amorphous SiO2 with 4.1 OH/nm², gain peak (mostly the O-H stretch of hydrogen-bonded OH bonded to Si; the lower in wavenumber of 2 such) in the infrared difference spectrum (after less before, reacting groups only, field normal to the surface, 20 cm-1 line width) of the step O-H* + SiMe3(OMe) → O-SiMe2(OMe)* + CH4, 1.5 nm² cell by r2SCAN+rVV10 (remark: such values missed their lab check in r2SCAN+rVV10; one small patch, and a learned potential made the glass; the product may have lower forms) → band position (harmonic approximation) 3189 1/cm